Computed values

trigonal Mo2Nb in No. 164 by DFT (PBE) (remark: doubtful) → mean Fermi velocity 7.353 10⁵ m/s
hexagonal Ag2Th in No. 191 by DFT (LDA) → mean Fermi velocity 4.174 10⁵ m/s